Simulation summary

Compound	Symmetry	Method	Result
UTl$_3$Br$_2$Cl$_6$	C2/m, no. 12	r2SCAN+rVV10	U-projected spin moment magnitude from a calculation with spin-orbit coupling 1.01 Bohr magnetons; total spin mag. moment incl. SO coupling 0.93 μB per formula unit
Mn2ZnGa2	C2/m	DFT (r2SCAN)	heat of formation -0.05 eV atom⁻¹
CuBaTeO$_6$	P312, no. 149	r2SCAN shifted to the HSE06 gap	long-wavelength index of refraction 2.40; clamped-ion dielectric permittivity ε(∞) 5.76; n(589 nm) 2.93; Δn(λ → ∞) 0.430; optical anisotropy Δn (589 nm) 0.901; direct absorption edge (α = 1 μm⁻¹) 1.74 eV
NiCr$_3$	Pm-3n, no. 223	DFT (r2SCAN)	avg. Bader vol. (Cr) 11.5 Å3; avg. Bader vol. (Ni) 14.1 Å3
GaPt$_{12}$Y$_3$	P4/mmm, no. 123	DFT (r2SCAN)	real relative permittivity (n² − k²) at 633 nm 15; dielectric loss factor ε″ at 633 nm wavelength 22
HfZnCu$_2$S$_4$	I-42m, no. 121	DFT (r2SCAN)	electron mass m* in the basal (ab) plane 0.62 m0
SrAu10Al2	Fmmm	DFT (r2SCAN)	main component V$_{zz}$ of the EFG tensor at Sr 3.76 ×10²¹ V/m²; EFG asymmetry parameter η at the Sr site 0.08; unsigned quadrupole coupling constant (QCC) of Sr 27.8 MHz; frequency of the uppermost Sr NQR line 4.62 MHz; main component V$_{zz}$ of the EFG tensor at Al 0.46 ×10²¹ V/m²; EFG asymmetry parameter η at the Al site 0.79
SrTeO$_4$	P2/c, no. 13	DFT (r2SCAN)	VB1–VB2 splitting 0.03 eV
Zn$_5$Ni$_6$La$_3$	Immm, no. 71	DFT (r2SCAN)	interband ε$_2$ at 0.5 eV 87; interband ε$_2$ at 0.75 eV 48; interband ε$_2$ at 1 eV 35; interband ε$_2$ at 1.25 eV 28; interband ε$_2$ at 1.5 eV 25; interband ε$_2$ at 2 eV 22
Ca3RhN3	Cmcm	DFT (r2SCAN)	ω$_p$ 1.25 eV; r.m.s. Fermi speed 1.48 ×10⁵ m/s; bulk resistivity × electron mean free path 50.6 ×10⁻¹⁶ Ω m²; smallest principal plasma frequency 0.40 eV; maximum Drude plasma frequency 1.58 eV; ρλ product along the best axis 30.7 ×10⁻¹⁶ Ω m²
GaCuTi$_2$	P4/mmm, no. 123	DFT (r2SCAN)	bare conduction-electron plasma energy E$_p$ 4.72 eV; lowest of the three principal unscreened plasma energies 3.75 eV; lowest plasmon frequency 15.90 eV; solar-weighted absorptance of an optically thick sample 44 %; visible transmittance T$_{vis}$ at a film thickness of 10 nm 27 %; spectral extent of optical hyperbolicity 0.00 eV
NiMn$_2$Ti$_3$P$_6$O$_{24}$	R3, no. 146	r2SCAN+U	main component V$_{zz}$ of the EFG tensor at Ni 0.56 ×10²¹ V/m²; EFG asymmetry parameter η at the Ni site 0.00; unsigned quadrupole coupling constant (QCC) of Ni 2.20 MHz; frequency of the uppermost Ni NQR line 1.10 MHz